Computed values

- Al<sub>8</sub>In<sub>3</sub>TlP<sub>12</sub> [P1]: DFT (r2SCAN) volumetric mass density 3.55 g/cm³, energy relative to competing phases 22 meV/atom, cohesive energy E<sub>c</sub> 3.86 eV/atom